Task: estimate the harmonic transition-state theory on RPBE//rev-vdW-DF2 result for the reaction Cu(cyclo[CH2CH2CHCHCH2CHCHCH])(hfac)* → Cu(hfac)* + cyclo[CH2CH2CHCHCH2CHCHCH]* on Al-terminated θ-CuAl2(001) (hfac: hexafluoroacetylacetonate) (remark: a pose with a barely broken bond is lower; the saddle has no imaginary mode on a rigid slab; further bonds break past the saddle).
Answer: log10(kf/s⁻¹) at 200 °C 1.7, log10(kf/s⁻¹) at 300 °C 3.8 and log10(kf/s⁻¹) at 400 °C 5.2

Q: What does harmonic transition-state theory on r2SCAN+rVV10//rev-vdW-DF2 give for dissociation of adsorbed CH2N into CH2* and N* on Si-terminated TaSi2(10-12) (remark: the same calculation in rev-vdW-DF2 missed its lab check on barriers; the surface itself rearranges)?
A: The log10(kf/s⁻¹) at 200 °C is 3.8, the log10(kf/s⁻¹) at 300 °C is 5.4, the log10(kf/s⁻¹) at 400 °C is 6.6 and the log10 of the reverse rate constant in s⁻¹ at 300 °C, per site at unit coverages is -0.4.

Task: estimate the harmonic transition-state theory on RPBE//rev-vdW-DF2 result for the reaction MoH((CH3)3CN)2Cl* + H* → Mo((CH3)3CN)2Cl* + H2* on Mo(110) (remark: a ligand is bound by another atom than usual; probably too high; only an estimate, as no saddle converged; further bonds break past the saddle).
Answer: log10 of the forward rate constant in s⁻¹ at 200 °C, per site at unit coverages -1.9, log10 of the forward rate constant in s⁻¹ at 300 °C, per site at unit coverages 1.1 and log10 of the forward rate constant in s⁻¹ at 400 °C, per site at unit coverages 3.2

Q: What does harmonic transition-state theory on r2SCAN+rVV10//rev-vdW-DF2 give for dissociation of adsorbed SiHF2 into SiF2* and H* on Si-terminated t-MoSi2(112) (tetragonal) (remark: the same calculation in rev-vdW-DF2 missed its lab check on barriers; no saddle, as the path falls straight to the products)?
A: The log10(kf/s⁻¹) at 200 °C is 8.5, the log10(kf/s⁻¹) at 300 °C is 9.1, the log10(kf/s⁻¹) at 400 °C is 9.5 and the log10 of the reverse rate constant in s⁻¹ at 300 °C, per site at unit coverages is 7.0.

Q: What does harmonic transition-state theory on optB88-vdW//rev-vdW-DF2 give for AlH(CH3)2Cl* dissociation into AlH(CH3)Cl* and CH3* on the Al/Ni-terminated NiAl(110) surface (remark: the same calculation in rev-vdW-DF2 missed its lab check on barriers; an earlier saddle may be higher)?
A: The log10(kf/s⁻¹) at 200 °C is 6.0, the log10(kf/s⁻¹) at 300 °C is 7.0, the log10(kf/s⁻¹) at 400 °C is 7.7 and the log10 of the reverse rate constant in s⁻¹ at 300 °C, per site at unit coverages is 5.2.

Task: estimate the harmonic transition-state theory on r2SCAN+rVV10//rev-vdW-DF2 result for the bond scission of adsorbed CCHCH2CHCCH2CH2CHO that gives CCHCH2CHCCH2CH2CO* and H* on iridium (111) (remark: the same calculation in rev-vdW-DF2 missed its lab check on barriers).
Answer: log10(kf/s⁻¹) at 200 °C 12.9, log10(kf/s⁻¹) at 300 °C 13.0, log10(kf/s⁻¹) at 400 °C 13.0 and log10 of the reverse rate constant in s⁻¹ at 300 °C, per site at unit coverages 3.5

Task: estimate the harmonic transition-state theory on r2SCAN+rVV10//rev-vdW-DF2 result for the reaction Al(CH3)2Cl* + TiBr4* → Al(CH3)2BrCl* + TiBr3* on Al-terminated Al3Ti(110) (remark: the same calculation in rev-vdW-DF2 missed its lab check on barriers; an adsorbate has partly split; may include the slab's own magnetism; the program warned about an electronic state; only an estimate, as no saddle converged).
Answer: log10 of the forward rate constant in s⁻¹ at 200 °C, per site at unit coverages 6.2, log10 of the forward rate constant in s⁻¹ at 300 °C, per site at unit coverages 7.5 and log10 of the forward rate constant in s⁻¹ at 400 °C, per site at unit coverages 8.4

Task: estimate the harmonic transition-state theory on r2SCAN+rVV10//rev-vdW-DF2 result for the reaction CH2CHC(O)CHCCHC* → CHCHC(O)CHCCHC* + H* on Ru(0001) (remark: the same calculation in rev-vdW-DF2 missed its lab check on barriers).
Answer: log10(kf/s⁻¹) at 200 °C 10.1, log10(kf/s⁻¹) at 300 °C 10.6, log10(kf/s⁻¹) at 400 °C 11.0 and log10 of the reverse rate constant in s⁻¹ at 300 °C, per site at unit coverages 7.0

Q: What does harmonic transition-state theory on r2SCAN+rVV10//rev-vdW-DF2 give for the reaction Ti(CH3)Cl* → TiCl* + CH3* on N/Ti-terminated TiN(100) (remark: the same calculation in rev-vdW-DF2 missed its lab check on barriers)?
A: The log10(kf/s⁻¹) at 200 °C is -4.3, the log10(kf/s⁻¹) at 300 °C is -1.2, the log10(kf/s⁻¹) at 400 °C is 1.0 and the log10 of the reverse rate constant in s⁻¹ at 300 °C, per site at unit coverages is 9.4.

Task: estimate the harmonic transition-state theory on r2SCAN+rVV10//rev-vdW-DF2 result for Nb(CH3)2(a) + H(a) → Nb(CH3)(a) + CH4(a) on NbSi2(10-12) (Si-terminated) (remark: the same calculation in rev-vdW-DF2 missed its lab check on barriers; a bond is so stretched that an adsorbate may be little more than its pieces; the surface itself rearranges; the saddle is only one stage's, and another may be higher; the path may not begin at the reactant's pose; DFT didn't follow the whole path).
Answer: log10 of the forward rate constant in s⁻¹ at 200 °C, per site at unit coverages 2.5, log10 of the forward rate constant in s⁻¹ at 300 °C, per site at unit coverages 4.4 and log10 of the forward rate constant in s⁻¹ at 400 °C, per site at unit coverages 5.7

Q: What does harmonic transition-state theory on r2SCAN+rVV10//rev-vdW-DF2 give for the surface reaction Rh(CH2CHCHCH2)(ads) + O(ads) → Rh(CH2CHCCH2)(ads) + OH(ads) on Rh(111) (remark: the same calculation in rev-vdW-DF2 missed its lab check on barriers; the slab's lower magnetic state isn't used)?
A: The log10 of the forward rate constant in s⁻¹ at 200 °C, per site at unit coverages is -0.4, the log10 of the forward rate constant in s⁻¹ at 300 °C, per site at unit coverages is 1.9, the log10 of the forward rate constant in s⁻¹ at 400 °C, per site at unit coverages is 3.6 and the log10 of the reverse rate constant in s⁻¹ at 300 °C, per site at unit coverages is 2.2.

Task: estimate the harmonic transition-state theory on r2SCAN+rVV10//rev-vdW-DF2 result for the reaction CH3CH(CH2)CH2* → CH3C(CH2)CH2* + H* on Al/Ir-terminated IrAl(110) (remark: the same calculation in rev-vdW-DF2 missed its lab check on barriers).
Answer: log10(kf/s⁻¹) at 200 °C 6.2, log10(kf/s⁻¹) at 300 °C 7.2, log10(kf/s⁻¹) at 400 °C 8.0 and log10 of the reverse rate constant in s⁻¹ at 300 °C, per site at unit coverages -0.5

Q: What does harmonic transition-state theory on rev-vdW-DF2 give for the H-elimination step cyclo[CH2CH2CH2CH2CH]* → cyclo[CH2CH2CH2CHCH]* + H* on a CoSi(100) slab with Co/Si termination (remark: this method missed its lab check on barriers)?
A: The log10(kf/s⁻¹) at 200 °C is 8.6, the log10(kf/s⁻¹) at 300 °C is 9.4, the log10(kf/s⁻¹) at 400 °C is 10.0 and the log10 of the reverse rate constant in s⁻¹ at 300 °C, per site at unit coverages is 7.9.

Q: What does harmonic transition-state theory on RPBE//rev-vdW-DF2 give for SiH3OC(CH3)(CHC(CH3)(O))* → SiH2OC(CH3)(CHC(CH3)(O))* + H* on the Si-terminated IrSi(011) surface (b < a < c) (remark: a lower, chelated state may have been missed; the saddle has no imaginary mode on a rigid slab; it probably has a faster way to split; the saddle is mainly another motion than the bond's breaking)?
A: The log10(kf/s⁻¹) at 200 °C is 12.0, the log10(kf/s⁻¹) at 300 °C is 12.0 and the log10(kf/s⁻¹) at 400 °C is 12.0.

Task: estimate the harmonic transition-state theory on optB88-vdW//rev-vdW-DF2 result for CHCCHCHC* dissociation into CCHCHC* and CH* on Co(0001) (remark: the same calculation in rev-vdW-DF2 missed its lab check on barriers).
Answer: log10(kf/s⁻¹) at 200 °C 0.9, log10(kf/s⁻¹) at 300 °C 3.0, log10(kf/s⁻¹) at 400 °C 4.5 and log10 of the reverse rate constant in s⁻¹ at 300 °C, per site at unit coverages 6.4

Task: estimate the harmonic transition-state theory on rev-vdW-DF2 result for the reaction CH2N* → CH2* + N* on Hf/N-terminated HfN(100) (remark: this method missed its lab check on barriers; the program warned about an electronic state).
Answer: log10(kf/s⁻¹) at 200 °C -6.6, log10(kf/s⁻¹) at 300 °C -3.5, log10(kf/s⁻¹) at 400 °C -1.3 and log10 of the reverse rate constant in s⁻¹ at 300 °C, per site at unit coverages 7.9